graphite (C) in P6_3/mmc, (0001) biaxial strain, ε = -2.4% by LDA => lowest zone-center optical phonon frequency (negative if imaginary) 46.98 cm^-1
BN, free-standing 2D crystal by PET-OMat-S+D3(BJ) (machine-learned potential) => lowest zone-center optical phonon frequency (negative if imaginary) 786.4 cm^-1
ordered Sc0.5In0.5N in R-3m, (11-20) biaxial strain, ε = +2% by PBEsol => lowest zone-center optical phonon frequency (negative if imaginary) 110.7 cm^-1
InAl2AsP2 in Cm by PET-MAD-S 1.6 (machine-learned potential) => lowest zone-center optical phonon frequency (negative if imaginary) 81.85 cm^-1
SnGePb3 in Cm by MACE-MPA-0 (machine-learned potential) => lowest zone-center optical phonon frequency (negative if imaginary) 13.74 cm^-1
ordered CdS0.5Se0.5 in P4/mmm, uniaxial [001] strain of -1.6% by r2SCAN+D4 => lowest zone-center optical phonon frequency (negative if imaginary) 38.08 cm^-1
LuYAl2O6 in Imm2, on the lattice of LaYAl2O6 by PBE => lowest zone-center optical phonon frequency (negative if imaginary) 43.36 cm^-1
chalcopyrite MgSiP2, uniaxial [001] strain of -1.6% by PBEsol => lowest zone-center optical phonon frequency (negative if imaginary) 115.0 cm^-1
GaAlO3 in R3m by PBEsol => lowest zone-center optical phonon frequency (negative if imaginary) 176.0 cm^-1, one-third of the trace of the high-frequency dielectric tensor 3.813, mean long-wavelength refractive index 1.953, Δn (n_e − n_o) -0.096
CsCu2Br3 in Cmcm, constrained to the CsCu2I3 lattice by PBEsol => lowest zone-center optical phonon frequency (negative if imaginary) -47.73 cm^-1, one-third of the trace of the high-frequency dielectric tensor 3.432, mean long-wavelength refractive index 1.853
ZrO2 in P42/nmc, +3.6% biaxial strain in the (001) plane by optB88-vdW => lowest zone-center optical phonon frequency (negative if imaginary) -73.75 cm^-1
ordered Sn0.25Si0.75 in P-4m2, (110) biaxial strain, ε = +2% by GFN1-xTB (tight binding) => lowest zone-center optical phonon frequency (negative if imaginary) 79.88 cm^-1
rock-salt ZrN in Fm-3m, +1.2% biaxial strain in the (001) plane by r2SCAN => lowest zone-center optical phonon frequency (negative if imaginary) 455.1 cm^-1
MgSiN2 in R3m by PET-MAD-S 1.6 (machine-learned potential) => lowest zone-center optical phonon frequency (negative if imaginary) 226.3 cm^-1
ordered Cd0.5Zn0.5Se0.5Te0.5 in R3m, +2.4% biaxial (10-10) strain at constant perpendicular cell length by LDA => lowest zone-center optical phonon frequency (negative if imaginary) 39.70 cm^-1
Ga2AlAs3 in P3m1 by PBE => lowest zone-center optical phonon frequency (negative if imaginary) 56.51 cm^-1